DFT results

compound & symmetry & system & method & result \\
\hline
Pd3Pt3Rh & No. 148 & neutral palladium vacancy defect (Vac_Pd), 28-atom cell, from the pure elements & DFT-r2SCAN & defect formation energy 1.06 eV \\
SnPd2La2 & No. 127 & - & DFT-PBEsol & elastic constant C33 119.8 GPa; elastic constant C44 38.88 GPa; Poisson's ratio (Hill average) 0.331; longitudinal speed of sound in a polycrystal 3.874 km/s; transverse speed of sound in a polycrystal 1.946 km/s; elastic Debye temperature 225.9 K \\